## vacuum-separated ZrO<sub>2</sub> (001) slab containing 6 cation planes and constructed from the non-centrosymmetric orthorhombic structure (space group Pca2_1), polar c axis, 1×2 supercell, 1 OH⁻ adsorbed on the positive surface and as many H⁺ on the negative surface per 53 Å² cell
PBEsol on r²SCAN+rVV10 geometries results
remark: not checked against measurements
energy of the parent bulk crystal relative to the bulk monoclinic (P21/c) phase: 52.3 meV per cation

## free-standing (110) slab of tetragonal (P42/nmc) HfO<sub>2</sub> with 3 cation layers, indices in the a, b, c = 3.6, 3.6, 5.2 Å setting, adsorbate-free
r²SCAN on r²SCAN+rVV10 geometries results
remark: not checked against measurements
energy of the parent bulk crystal relative to the bulk monoclinic (P21/c) phase: 147.5 meV per cation